- ordered W₀.₅Mo₀.₅N [No. 25], +1% (001) biaxial strain: PET-OMAD-S (machine-learned potential) atomic volume 10.1 Å³ per atom
- Mn₂Mg₂OF₆ [No. 227]: PBE+U net spin moment 0.00 Bohr magnetons per atom
- AlNbC₂ (aluminum niobium carbide) [No. 186]: PET-OMat-S (machine-learned potential) formation enthalpy 0.08 eV atom⁻¹
- In3AlN4 [Pm], -2% uniaxial strain along [100]: LDA hole effective mass (harmonic mean over directions) 0.215 mₑ